[r2SCAN+SOC] Nb4GeSe8 (C2/m), nanosheet, 2-layer slab: theoretical band-gap energy = 0.0 eV
[MEAM (force field)] CoPt5 (Cmmm), (100) surface, 7.7 Å film: γ_surf = 2.3 J/m2
[DFT-LDA] Y3GeTe2 (P-3m1), (11-20) surface, 8.5 Å film: near-Fermi-level density of states (DOS, window half-width ≈ 0.2 eV) = 0.519 states/eV per atom
[optB88-vdW] CrMoW2N4 (P-6m2), neutral C interstitial (C_i), 32-atom cell, μi = μi(pure element) (remark: doubtful: it includes the strain energy of another functional's geometry): E_f = 4.3 eV
[r2SCAN meta-GGA] (1 0 0) Bi2Pd4Ca surface (P4_2/mnm), 12.0 Å thick: mean NN distance = 2.757 Å, film thickness t from the outermost nuclear positions = 12.35 Å, shortest interatomic distance = 2.673 Å
[DFT (PBEsol)] SrAuAs (P-6m2), neutral O interstitial, 36-atom cell: largest displacement of a host atom = 0.361 Å
[r2SCAN+rVV10] Ni3In4 (C2/m), (110) surface, 7.8 Å film: workfunction = 4.3 eV
[DFT (PBEsol)] Y3PtGa3Sn2 (P-62m), (10-10) surface, 6.3 Å film: γ_surf = 0.9 J/m2
[r2SCAN meta-GGA] NbTiGe (I4/mmm): cell parameter a = 3.774 Å, c = 14.29 Å, ρ = 6.968 g cm⁻³, mean NN distance = 2.626 Å, shortest interatomic distance = 2.605 Å
[r2SCAN meta-GGA] La2PdZn (P21/m): cell parameter a = 6.120 Å, cell parameter along the b axis = 4.708 Å, c = 8.010 Å
[DFT (PBEsol)] Sn12SrNa10 (I-43m), Mg-on-Na substitution (Mg_Na) (4-fold site), 1 out of 20 (remark: doubtful): substitutional energy = 0.6 eV
[DFT-LDA] Ge2Te3 (R-3m), (11-20) surface, 10.1 Å film: theoretical band-gap energy = 0.0 eV
[r2SCAN meta-GGA] Ag3Te (P63/mmc), (11-20) surface, 9.2 Å film: mean NN distance = 2.832 Å, film thickness t from the outermost nuclear positions = 8.485 Å, shortest interatomic distance = 2.763 Å
[vdW-DF3-opt2] scandium nickel borocarbide (ScNi2B2C) (I4/mmm), (1 0 0) facet, 6.7 Å thick: near-Fermi-level density of states (DOS, window half-width ≈ 0.2 eV) = 0.574 states/eV per atom
[MACE-MPA-0 (machine-learned potential)] Nb7V (I4/mmm), Cr substituting for V, 1 in 4: substitutional energy = 0.1 eV
[HSE06 hybrid DFT] Zn2SeTe (P1), P substituting for Se (site 1 of 2), 1 in 8: theoretical largest Eg near the Fermi energy = 1.983 eV, theoretical energy of the lowest unoccupied state relative to the highest occupied state = 0.000 eV; vs experiment: undoped ZnSe0.5Te0.5 (alloy, F-43m): band gap 2.12 eV